Calculated properties

According to rVV10, the indium nitride In5N4 [R-3m] (at the lattice parameters of Sc5N4) has a density of states within about 0.2 eV of the Fermi level of 0.070 states/eV per atom.